r²SCAN+rVV10 gives BaSr2S3 in Immm a volume of 29.1 Å³/atom.
r²SCAN+rVV10 predicts that C$_{4}$H$_{4}$N$_{4}$O$_{2}$ in No. 14 has a formation energy of -0.11 eV/atom.
r²SCAN predicts that Sr$_{2}$LaCu$_{4}$O$_{8}$ (strontium lanthanum copper oxide) in No. 65 has an electrons per atom (filled shells, O 2p) of 5.1 and a band centre from the Fermi level (filled shells, O 2p) of -3.27 eV.
r²SCAN shifted to the HSE06 gap gives Li$_{2}$GeF$_{6}$ in No. 136 a refractive index at 589 nm (across c) of 1.42 and a refractive index at 589 nm (along c) of 1.43.